r2SCAN run on crystalline ZnTe (F-43m) containing 6.25 N_Te impurities per hundred Te sites (1.1×10²¹ cm⁻³), neutral dopant in a periodic supercell, lattice parameters fixed at undoped r2SCAN+rVV10 values, -43m site symmetry (remark: not checked against measurements) finished: mean nearest-neighbor distance of N = 1.988 Å, displacement of N from the lattice site = 0.00 Å, mean nearest-neighbor distance of the replaced atom in the undoped host = 2.633 Å
r²SCAN+rVV10 run on γ-InSe (R3m) with N on 6.25% of the Se sites (1.1×10²¹ cm⁻³), bulk layered crystal, periodic array of neutral dopants, site beside 3 In (in its layer's upper half, along z), at the undoped r2SCAN+rVV10 lattice, site symmetry 3m (remark: not checked against measurements; another form is close in energy, and other methods may prefer it) finished: mean nearest-neighbor distance of N = 2.173 Å, displacement of N from the lattice site = 0.64 Å, magnetic moment per dopant = 0.98 μB, mean nearest-neighbor distance of the replaced atom in the undoped host = 2.645 Å, mean linear lattice strain if the cell were freed = -0.772 %, lattice strain along c if the cell were freed = -0.791 %